First-principles data

rev-vdW-DF2//r2SCAN+rVV10 gives bare Ir(100) following bromine adsorption, 3.4 × 10¹⁴ cm⁻² Br added (1.18 nm² cell) (remark: r2SCAN+rVV10 missed its lab check on level shifts) a work function of 5.11 eV and a change in work function from the unmodified surface of -0.69 eV.

RPBE on rescaled r2SCAN geometries predicts that a free-standing 0.44 nm thick (100) film of TaN [Fm-3m] (2 atomic layers) (remark: this method missed its lab check on elements' work functions) has a work function of 3.20 eV.

RPBE//r2SCAN+rVV10 gives bare Rh(111) following oxygen adsorption, 4.0 × 10¹⁴ cm⁻² O added (0.75 nm² cell) (remark: r2SCAN+rVV10 missed its lab check on level shifts; r2SCAN+rVV10's magnetism here may be an artefact) a work function of 5.42 eV and a change in work function from the unmodified surface of 0.43 eV.

rev-vdW-DF2 gives a CH$_{3}$CH(CH$_{2}$)CH$_{3}$ overlayer on the Al/Cu-terminated η2-CuAl(001) surface, indexed with b < c < a (1.23 nm² cell) a work function (5.7 per nm²) of 4.34 eV and a mean Bader charge per adsorbate (5.7 per nm²) of -0.69 e.